{"compound": "Sc6MnGeN", "space_group": "F-43m", "method": "HSE06", "calculated band gap E_g [eV]": 0.00}
{"compound": "OSc2Y2", "space_group": "P4/mmm, no. 123", "system": "pressurized to 4 GPa", "method": "LAK", "calculated band gap E_g [eV]": 0.00}
{"compound": "RhNiCu3Al5", "space_group": "P4mm", "system": "+2% biaxial strain in the (100) plane", "method": "TM", "calculated band gap E_g [eV]": 0.00}
{"compound": "C2FeSc", "space_group": "Amm2, no. 38", "system": "ε_biax = +0.8% in the (001) plane", "method": "HSE06", "calculated band gap E_g [eV]": 0.00}
{"compound": "SrZrO3", "space_group": "Cmcm", "system": "+3.6% shear strain between [100] and [001]", "method": "HSE06", "calculated band gap E_g [eV]": 5.06}
{"compound": "ZrNiGe", "space_group": "Pnma", "system": "+2% uniaxial strain along [100]", "method": "PBEsol+DMFT", "calculated band gap E_g [eV]": 0.00}
{"compound": "BBrO3Sr2", "space_group": "P321, no. 150", "method": "HSE06", "calculated band gap E_g [eV]": 3.99}
{"compound": "CV2", "space_group": "P-3m1", "system": "+1% biaxial strain in the (11-20) plane", "method": "PBEsol+DMFT", "calculated band gap E_g [eV]": 0.00, "experiment": "unstrained VC0.5 (alloy, orthorhombic, Pbcn): band gap 0 eV (a metal, no gap)"}